| compound | space group | functional | remark | enthalpy of formation [eV atom⁻¹] | lab value |
|---|---|---|---|---|---|
| cubic Pb2SbPO6 | Fm-3m | MACE-MPA-0 (machine-learned potential) | - | -1.4 | - |
| tetragonal NiSi2 | I4/mcm | r²SCAN | - | -0.1 | NiSi2 (CaF2 type, Fm-3m): formation enthalpy -20.7 kcal/mol |
| NbWCN | Pmm2 | MS2 | doubtful: it includes the strain energy of another functional's geometry | -0.6 | - |
| tetragonal ordered CaHf0.5Zr0.5O3 | I4/m | SevenNet-0 (machine-learned potential) | - | -3.3 | - |